When TlLuSe2 (R-3m, no. 166) is calculated with r2SCAN, the volume is 28.1 A^3/atom.